Simulation summary

the Σ3 (112)[1-10] symmetric tilt grain boundary in bcc Mo, pulled along its normal at 0 K with the lateral lattice held, 20-site bicrystal 2.7 Å across at its narrowest with boundaries 13 Å apart, 450 eV cutoff, strain counted from the clean bicrystal's length by r2SCAN → distance between the Mo-Mo neighbours that the load stretches most (at the highest stress) 3.45 Å, radius of the largest void, to the nearest nucleus (at the highest stress) 2.1 Å, largest lateral slip between neighbouring atoms (at the highest stress) 0.1 Å